DFT results

r²SCAN gives the Cd(Cu) defect in cubic TiNiCuZn in F-43m, no. 216 (1/8 substitution) a lattice constant a of 5.917 Å, a mean distance from the doped site to its 8 nearest neighbours of 2.659 Å and a change in volume per atom of 2.121 %.

r2SCAN+SOC gives a neutral Ti vacancy (6-fold site) in Ti3Nb2Al2C3 in R-3m (40-atom cell, from the pure elements) (remark: doubtful: it includes the strain energy of another functional's geometry) a formation energy of 6.69 eV.

r²SCAN predicts that the tetragonal Ga2AlNP2 (100) surface in I-4m2, no. 119 (3.6 Å thick layer) has an ionization potential of 5.48 eV.

r²SCAN predicts that the neutral V(W) defect in orthorhombic WMoIrRh in Pmmm, no. 47 (supercell size: 32 atoms) has a mean outward shift of the defect site's first shell of neighbours of -0.009 Å and a largest shift of a host atom of 0.052 Å.